Task: estimate the GGA-PBEsol result for the (101) surface of Ti3Ru2Pt (space group P4/mmm) (11.7 Å film).
Answer: work function 3.79 eV

Q: What does rev-vdW-DF2 give for a (11-20) slab of hexagonal Hf4C2AsTe (space group P-6m2) (6.9 Å slab)?
A: The work function is 4.20 eV.

Task: estimate the GGA-PBEsol result for a (110) film of HfCu2In (about 9 Å thick, with Au for the outermost Cu).
Answer: work function 4.84 eV

Task: estimate the GGA-PBEsol result for a (110) slab of tetragonal CrW3V4 (space group P4/mmm) (4.3 Å slab).
Answer: work function 4.78 eV

Q: What does HSE06 hybrid DFT give for a two-dimensional crystal of WOF3?
A: The work function is 5.21 eV.

Task: estimate the HSE12s result for a (11-20) slab of hexagonal SnZr4PN2 (space group P-6m2) (6.7 Å slab).
Answer: work function 3.44 eV

Q: What does GGA-PBEsol give for a (001) slab of monoclinic AlAuMgCa (space group C2/m) (7.6 Å slab)?
A: The work function is 3.29 eV.

Q: What does r2SCAN meta-GGA give for the neutral Ga vacancy (site 7 of 8) in a sheet of Ga4Te2SeS (32-atom supercell) (remark: doubtful)?
A: The work function is 5.67 eV.